At the HSE06 level, the (110) surface of Ba$_2$CePtO$_6$ (#225) (top layer 2 O, then Ba$_2$CePtO$_2$, from the bulk band edges) shows an IP of 6.63 eV. At the HSE06 level, the (010) surface of ZnSeO3 (Pbca) (ending in O over Se, from the bulk band edges) shows an IP of 7.34 eV. According to r2SCAN+rVV10, the (010) surface of germanium diselenide (#43) (top layer Se, then Se and Ge, from the bulk band edges) has an IP of 6.01 eV. According to HSE06, the (001) surface of GeSb4S7 (P21/m) (ending in S over Ge, from the bulk band edges) has an IP of 5.86 eV. At the r2SCAN level, the (110) surface of chalcopyrite CdSiAs2 (I-42d) (ending in As over CdSi, from the bulk band edges) shows an IP of 5.13 eV. At the HSE06 level, the (210) surface of cubic perovskite CsHgF3 (Pm-3m) (ending in half a plane of CsF over HgF2, from the bulk band edges) shows an IP of 6.41 eV. According to HSE06, the (001) surface of Ba$_5$Mo$_2$N$_7$ (#2) (top layer MoN, then BaN, from the bulk band edges) has an IP of 3.58 eV. At the r2SCAN+rVV10 level, the (001) surface of TcSbO$_2$F$_8$ (#14) (top layer a half layer of F, then a half layer of F, O, F and TcF$_2$, from the bulk band edges) shows an IP of 10.42 eV.